{"compound": "Li2MgGeTe4", "space_group": "No. 82", "method": "r²SCAN", "formation enthalpy [eV/atom]": -0.73}
{"compound": "ReOs3", "space_group": "P63/mmc", "method": "r²SCAN", "formation enthalpy [eV/atom]": -0.09}
{"compound": "Gd2AgO4", "space_group": "No. 64", "method": "r²SCAN", "formation enthalpy [eV/atom]": -2.72}
{"compound": "K3Ca2Cl7", "space_group": "No. 139", "method": "r2SCAN+rVV10", "formation enthalpy [eV/atom]": -2.52}
{"compound": "LuBi(BO3)2", "space_group": "R-3", "method": "HSE06", "formation enthalpy [eV/atom]": -2.52}
{"compound": "ordered Cs0.5K0.5Te", "space_group": "No. 189", "method": "r2SCAN+rVV10", "formation enthalpy [eV/atom]": -1.00}
{"compound": "Sr7Al12MoO24Se2", "space_group": "Cm", "method": "r²SCAN", "formation enthalpy [eV/atom]": -3.09}
{"compound": "24R-SiC", "measured": "SiC (3C, F-43m): formation enthalpy -62.7 kJ/mol (298 K)", "method": "HSE06", "formation enthalpy [eV/atom]": -0.28}
{"compound": "Sr4Hf3O10", "space_group": "No. 139", "method": "r2SCAN+rVV10", "formation enthalpy [eV/atom]": -3.60}
{"compound": "Hf3Ge", "space_group": "No. 86", "method": "revTPSS", "formation enthalpy [eV/atom]": -0.56}
{"compound": "LiZnPS4", "space_group": "No. 82", "method": "r²SCAN", "formation enthalpy [eV/atom]": -0.77}
{"compound": "cubic HgF2", "measured": "formation enthalpy -1.46 eV/atom (cubic, 298 K)", "method": "r²SCAN", "formation enthalpy [eV/atom]": -1.62}